DFT results

intermetallic NiCuAl2 in No. 123, +2% biaxial strain parallel to (001) by PET-OMAD-S (machine-learned potential) → energy relative to the unstrained cell 2.875 meV/atom, mean in-plane stress, positive in tension 2.001 GPa
Ti3VB4 (titanium vanadium boride) in No. 8, uniaxial strain ε = +1.5% along [100] by SevenNet-l3i5 (machine-learned potential) → energy relative to the unstrained cell 1.832 meV/atom, uniaxial stress, positive in tension 3.851 GPa